Calculated properties

According to r2SCAN+rVV10, tetragonal P42/nmc HfO2 with Y substituting 3.12% of the cation sites and F substituting 1.56% of the anion sites (0 GPa, Hf31YO63F quasirandom supercell, single configuration) has an average length of bonds to F of 2.245 angstrom.